First-principles data

Calculations on P bound to the Si vacancy in CoSi (cobalt monosilicide) (P213) (phosphorus with 7 Co and 6 Si in its coordination shell) with r2SCAN yield a nearest P–Co separation of 2.25 Å, a nearest P–Si separation of 2.75 Å and a distance from P to the nearest ideal Si lattice site (vacant) of 0.02 Å.